First-principles data

compound, case, theory, remark, zero-point correction to the activation barrier (from the adsorbed state) [eV], zero-point correction to the transition-state energy (relative to the separated reactants) [eV], zero-point correction to the reaction energy (from the separated reactants to the separated products) [eV]
"(0001) surface of α-Al₂O₃, hydroxylated with 15.3 bridging OH per nm²", "reaction O-H* + BEt3 → O-BEt2* + C2H6 (first ligand exchange), A_cell = 1.37 nm²", r²SCAN+rVV10, other bonds change too, -0.12, -0.12, 0.01